DFT results

LDA predicts that a neutral V(Ni) center (4-fold site) in tetragonal CoNi5S8 in I-4m2 (28-atom simulation cell) has a density of states within about 0.4 eV of the Fermi level of 0.580 states/eV per atom.
HSE12s+SOC gives the tetragonal Sc3RhAu2 (1 1 0) surface in P4/mmm (9.3-Å-thick slab) (remark: doubtful: it includes the strain energy of another functional's geometry) a surface energy of 1.30 J/m2.
PET-OMat-S (machine-learned potential) predicts that orthorhombic ZrTi2Pt4Si4 in Imm2 has a formation energy of -0.88 eV/atom.
LDA predicts that monoclinic ordered Sn0.25Ge0.75Se2 in C2 (remark: doubtful: it includes the strain energy of another functional's geometry) has a formation energy of -0.19 eV/atom.